DFT results

rhombohedral AgBC4PN3 (R3m, #160), under uniaxial strain of -2.4% in the [11-20] direction | PBE0-1/3 | computed bandgap 6.44 eV